DFT results

formula  space group  case  functional  remark  net spin moment [μB/atom]
CrTiHfN3  Imm2  (010) surface, 4.3 Å film  DFT (PBEsol)  -  0.46
α-NaFeO2 (11-20)  -  4.6 Å thick film  DFT (PBE)  not the ground state  0.95
ordered CrBr0.5Cl2.5  -  two-dimensional (2D) nanosheet  PBE+rVV10L+U  -  0.75
NiCu intermetallic  P-6m2, no. 187  (11-20) facet, 4.9 Å thick film  optB88-vdW  doubtful  0.17
SrCo2As2 (strontium cobalt arsenide)  I4/mmm, no. 139  (101) facet, 7.5 Å thick film  vdW-DF-cx  -  0.00
VTaO4 (vanadium tantalum oxide)  Cmmm, no. 65  (100) facet, 6.6 Å thick film  DFT (PBEsol)  -  0.28
spinel GeFe2O4  -  -  RPBE  -  1.14
MnNbP2 (manganese niobium phosphide)  P-3m1, no. 164  (10-10) facet, 11.5 Å thick film  DFT (PBE)  -  0.67